ZrSn [P4/mmm] was studied in BEEF-vdW, where its density of states within about 0.2 eV of the Fermi level equals 0.537 states/eV per atom, its Drude plasma energy (mean over directions) equals 5.053 eV, its Drude plasma energy (in the basal plane) equals 5.435 eV, its Drude plasma energy (along c) equals 4.186 eV, its resistivity times mean free path, ρλ (mean over directions) equals 13.41 10⁻¹⁶ Ω m² and its resistivity times mean free path, ρλ (in the basal plane) equals 11.88 10⁻¹⁶ Ω m². Nb2AlMo [P4/mmm] was studied in mBEEF, where its density of states within about 0.2 eV of the Fermi level equals 0.723 states/eV per atom and its mean Fermi velocity equals 3.471 10⁵ m/s. Within PBEsol, Y3Ru2Au [No. 123] (uniaxial [100] strain of -1.5%) is found to have a density of states within about 0.2 eV of the Fermi level of 0.458 states/eV per atom, an energy relative to the unstrained cell of 1.891 meV/atom and a uniaxial stress, positive in tension of -2.199 GPa. Zr3Ti3CuSe2 [No. 189] was studied in PBEsol, where its density of states within about 0.2 eV of the Fermi level equals 0.552 states/eV per atom, its shear modulus (Hill average) equals 75.81 GPa, its Young's modulus (Hill average) equals 193.0 GPa, its elastic constant C11 equals 236.9 GPa, its elastic constant C12 equals 89.17 GPa and its elastic constant C13 equals 102.2 GPa. Within r2SCAN, TiGe [No. 198] is found to have a density of states within about 0.2 eV of the Fermi level of 0.894 states/eV per atom. Within PBEsol, D1a MoNi4 ((001)-plane biaxial strain: -1.5%) is found to have a density of states within about 0.2 eV of the Fermi level of 1.059 states/eV per atom, an energy relative to the unstrained cell of 4.966 meV/atom and a mean in-plane stress, positive in tension of -4.676 GPa. Ti3NbCN3 [Pmm2] (on the lattice of Ti3VCN3) was studied in LAK, where its density of states within about 0.2 eV of the Fermi level equals 0.345 states/eV per atom. Within vdW-DF3-opt2, Y2IrSi [No. 38] is found to have a density of states within about 0.2 eV of the Fermi level of 0.669 states/eV per atom and a mean Fermi velocity of 3.162 10⁵ m/s. ScCu4Au [F-43m] was studied in HSE06, where its density of states within about 0.2 eV of the Fermi level equals 0.421 states/eV per atom. Mg4PdAg2 [No. 166] was studied in r2SCAN, where its density of states within about 0.2 eV of the Fermi level equals 0.354 states/eV per atom. Within PBEsol, Ti2InC [No. 194] is found to have a density of states within about 0.2 eV of the Fermi level of 0.307 states/eV per atom. MnP-type PdSi [No. 62] (-3.6% strain along the [001] axis, no transverse cell relaxation) was studied in PBEsol, where its density of states within about 0.2 eV of the Fermi level equals 0.266 states/eV per atom, its energy relative to the unstrained cell equals 16.11 meV/atom and its uniaxial stress, positive in tension equals -10.19 GPa. Within PBEsol, Rb2TaCl3F [No. 71] is found to have a density of states within about 0.2 eV of the Fermi level of 0.570 states/eV per atom, a shear modulus (Hill average) of 14.26 GPa, a Young's modulus (Hill average) of 37.86 GPa, a Poisson's ratio (Hill average) of 0.328, a longitudinal speed of sound in a polycrystal of 3.442 km/s and a transverse speed of sound in a polycrystal of 1.743 km/s. ZrHf2Mo [No. 123] was studied in optB88-vdW, where its density of states within about 0.2 eV of the Fermi level equals 1.549 states/eV per atom and its mean Fermi velocity equals 3.331 10⁵ m/s. Zn6Ag2B [No. 225] was studied in BEEF-vdW (remark: doubtful), where its density of states within about 0.2 eV of the Fermi level equals 0.381 states/eV per atom. Within LDA, BaCu2BP [No. 107] (lattice parameters set to BaIr2BP values) is found to have a density of states within about 0.2 eV of the Fermi level of 0.441 states/eV per atom. Within MS-B86bl, Sc3As2S [No. 71] (under 5 GPa pressure) is found to have a density of states within about 0.2 eV of the Fermi level of 0.269 states/eV per atom. ordered CoGeS0.5Te1.5 [No. 160] (lattice parameters set to Sn2Ge2STe3 values) was studied in optB88-vdW, where its density of states within about 0.2 eV of the Fermi level equals 0.605 states/eV per atom, its spin polarisation near the Fermi level equals -35.34 % and its largest spin moment on one atom equals 1.261 μB. Zr2CoIr3In2 [No. 21] (+3% biaxial strain parallel to (010), zero out-of-plane strain) was studied in r2SCAN, where its density of states within about 0.2 eV of the Fermi level equals 0.357 states/eV per atom, its energy relative to the unstrained cell equals 36.95 meV/atom and its mean in-plane stress, positive in tension equals 10.93 GPa. Within PBEsol, InCuSn [F-43m] is found to have a density of states within about 0.2 eV of the Fermi level of 0.367 states/eV per atom, a mean Fermi velocity of 11.53 10⁵ m/s, a shear modulus (Hill average) of 25.11 GPa, a Young's modulus (Hill average) of 67.56 GPa, an elastic constant C11 of 113.1 GPa and an elastic constant C12 of 52.55 GPa. face-centered cubic Pt (+2.25% biaxial strain parallel to (111), zero out-of-plane strain) was studied in r2SCAN (remark: doubtful: the average over energy may be far from the value at the Fermi level itself, and can even change the other way), where its density of states within about 0.2 eV of the Fermi level equals 1.831 states/eV per atom. Within MS1, NiCu2In4 [R-3m] is found to have a density of states within about 0.2 eV of the Fermi level of 0.421 states/eV per atom. Within PBEsol, BaZn3Al4 [No. 123] (lattice parameters set to CaZn3Al4 values) is found to have a density of states within about 0.2 eV of the Fermi level of 0.315 states/eV per atom. W2Ru3Al [P4/mmm] was studied in HSE06, where its density of states within about 0.2 eV of the Fermi level equals 0.633 states/eV per atom, its shear modulus (Hill average) equals 124.6 GPa, its Young's modulus (Hill average) equals 327.7 GPa, its elastic constant C11 equals 436.8 GPa, its elastic constant C12 equals 215.9 GPa and its elastic constant C13 equals 237.2 GPa.